{"compound": "amorphous phase of InGaZnO₄ (270 K/ps quench)", "system": "Zn atom (bonded to 4 O; 3.84 Å from the defect) at an O vacancy (charge 0; the missing O was bonded to 2 In, 1 Ga and 1 Zn; nearest metals Ga at 1.6 Å, In at 1.9 Å, Zn at 2.0 Å, In at 2.3 Å and In at 3.6 Å)", "method": "LAK on r2SCAN geometries", "remark": "such values missed their lab check; a learned potential made the glass", "⁶⁷Zn quadrupole coupling C_Q (eQV_zz/h) [MHz]": 24.6}